Computed values

Q: What does r2SCAN ΔSCF give for an Y dopant on a Zr site adjacent to a La dopant on a Zr site (YZr–LaZr) in monoclinic O₂Zr in #14 (charge 0, atom: O with 1 O at 1.50 Å, 2 Zr at 2.13 to 2.82 Å, 1 Y at 2.20 Å and 1 La at 2.57 Å, 2.2 Å from the defect) (remark: such values missed their lab check)?
A: The O 1s initial-state CLS vs. the equivalent site in defect-free bulk is 3.14 eV.

Task: estimate the HSE06 on r2SCAN geometries result for InGaZnO4 (R3m) with Sb on 11.1% of the Zn sites (1.4×10²¹ cm⁻³) (crystal with Ga and Zn in separate layers, periodic array of neutral dopants, at the undoped r2SCAN lattice, site symmetry m, no spin-orbit coupling) (remark: not checked against measurements; another form is close in energy, and other methods may prefer it).
Answer: electron–dopant scattering potential (rms matrix element × cell volume) for states 0.73 Å⁻¹ apart and 1.51 eV from the band edge 160 eV Å³